Calculated properties

## Si dangling bond back-bonded to three Si atoms near the HfO2/Si(001) interface, 0.7 Å into the Si from interface 2, the lower (001) face of Si against HfO2, total charge 0, reaction: Si-Cl + H2O → Si-OH + HCl
r2SCAN meta-GGA results
remark: one path at one site in one model; an end point may not be fully relaxed; more than one step, with one saddle converged; not checked against measurements
E_TS − [E(neutral passivated site) + E(H2O, gas)]: 1.27 eV